Simulation summary

* triclinic C22H32O4 (space group No. 2): rVV10 electron effective mass 1.03 m₀
* C3H3BrO2 (space group Cmc21): vdW-DF-C09 (remark: doubtful) electron effective mass 5.93 m₀